Computed values

formula  space group  case  method  remark  result
hydroxylated (101) surface of α-cristobalite SiO2, 4.9 OH nm⁻², all single silanols  -  reaction OH* + CF3COOH → O2CCF3* + H2O (surface group's replacement), surface cell area 1.63 nm²  RPBE//r2SCAN+rVV10  not checked against measurements; a higher saddle may lie on the way; the saddle covers only a later part of the step  E_a (relative to the adsorbed state) 1.26 eV; relative energy of the transition state (zero = separated reactants) 1.07 eV; reverse activation barrier measured from the adsorbed final state 0.83 eV
bulk crystalline NiF2  P42/mnm  etch reaction NiF2(s) + 2 HCl(g) → NiCl2(g) + 2 HF(g)  r2SCAN+rVV10  -  energy of the overall reaction per atom removed 2.39 eV
amorphous InGaZnO4 of low density (4.75 g/cm³)  -  O atom (bonded to 2 In and 1 Ga; 3.21 Å from the defect) at interstitial H (charge +1; as a hydroxyl; nearest metals Ga at 2.5 Å, In at 2.8 Å, In at 2.9 Å, In at 3.0 Å and In at 3.0 Å)  r2SCAN  not checked against measurements; a learned potential made the glass; includes a lasting rearrangement of the glass; without the cell's charged background, about 0.2 eV higher per unit of positive charge; with the core hole its sign may differ  initial-state ΔBE(O 1s) vs. the O mean in the defect-free film -0.55 eV; O 1s BE shift (initial state only, same atom, defective minus pristine) 0.10 eV
MnP-type NiSi  -  Nb_Ni-V_Ni pair, in the lowest-energy configuration along its migration path  PBEsol  a rival form or path lies close; not checked against measurements  defect relaxation volume 5.7 Å3
a-Al2O3 slab with 7.2 surface OH per nm²  -  reaction O-H* + InMe3 → O-InMe2* + CH4 (InMe3 = trimethylindium), 1.11 nm² surface unit cell  optB88-vdW//r2SCAN+rVV10  r2SCAN+rVV10 missed its lab check on barriers; includes a surface proton's move; one patch of a glass that a learned potential made; the slab has a lower form  activation energy E_a referenced to the adsorbed state 0.36 eV
bare amorphous HfO2  -  reaction Hf* + 4 HCOOH(g) → Hf vacancy holding 4 H + Hf(HCOO)4(g) at a top Hf atom (originally bonded to 5 O), 1.19 nm² cell  rev-vdW-DF2//r2SCAN+rVV10  r2SCAN+rVV10 missed its lab check on which materials etch; one patch of a glass that a learned potential made  energy of the overall reaction per atom removed -2.82 eV
CH2CO(ads) → CHCO(ads) + H(ads) on the Ru(10-15) surface  -  -  harmonic transition-state theory on RPBE//rev-vdW-DF2  -  log10 of the forward rate coefficient in s⁻¹ at 200 °C 8.3; log10 of the forward rate coefficient in s⁻¹ at 300 °C 9.1; log10 of the forward rate coefficient in s⁻¹ at 400 °C 9.7; 300 °C reverse rate constant per site at unit coverages, log10(k/s⁻¹) 4.3; log10 of the probability of reaction per surface impingement from the gas at 300 °C 0.0
Al5Mo  R-3c  V_Al defect, 12c sublattice of Al  r2SCAN + dilute-defect thermodynamics  not checked against measurements  effective energy of formation of the defect at low temperature, stoichiometric crystal 1.15 eV
gaseous GeCl3(NSi2H6)⁺  -  doublet, cation of: trichloro(disilylamino)germane  ωB97X-D3(BJ)  -  Ge–Cl distance (center to ligand) 2.086 Å; Ge–N separation 1.913 Å; Cl-Ge-Cl bond angle (min.) 114 °; largest Cl–Ge–Cl bond angle 115 °; smallest ∠(Cl–Ge–N) 103 °; max. bond angle Cl-Ge-N 107 °
amorphous mixed oxide of indium, gallium and zinc in the atomic proportions 1:1:2  -  Ga atom (neighbours O at 1.81, 1.85 and 1.85 Å; nearest metal Ga at 3.06 Å; 1.88 Å from the defect) with the most spin in its sphere at an O vacancy (charge +1; the missing O was bonded to 2 Ga and 1 Zn; nearest metals Ga at 1.9 Å, Zn at 2.6 Å, Ga at 2.9 Å, Zn at 3.1 Å and Zn at 3.2 Å)  r2SCAN  not checked against measurements; a learned potential made the glass; this method's Ga and In couplings were 30 to 70% too small in two measured radicals; the isotropic part lacks core polarization; this form is never the stable one in HSE06  ⁶⁹Ga isotropic hyperfine coupling constant 2021 MHz; ⁶⁹Ga principal HFCC (smallest in magnitude) 1948 MHz; intermediate-magnitude ⁶⁹Ga A-tensor principal component 1950 MHz; largest-magnitude ⁶⁹Ga A-tensor principal component 2164 MHz
InLuPt  P-62m  r2SCAN lattice parameters and atomic positions  HSE06 + Boltzmann transport with a constant mean free path  not checked against measurements  transverse ordinary magnetoresistance Δρ/ρ_0 (three-axis mean, B × mean free path = 100 T·nm) 3.0 %; transverse ordinary magnetoresistance Δρ/ρ_0 (three-axis mean, B × mean free path = 1000 T·nm) 54 %; longitudinal Lorentz-force magnetoresistance Δρ/ρ_0 (three-axis mean, B × mean free path = 100 T nm) 0.97 %; longitudinal Lorentz-force magnetoresistance Δρ/ρ_0 (three-axis mean, B × mean free path = 1000 T nm) 17 %
Al3V(213)  I4/mmm  outer planes as cut: Al/Al/Al/V at depths of 0.0/0.4/0.7/1.1 Å, axes: 3.8 × 3.8 × 8.3 Å  r2SCAN+rVV10//rev-vdW-DF2  not checked against measurements  E_surf (at mid-range chemical potentials) 1.98 J/m2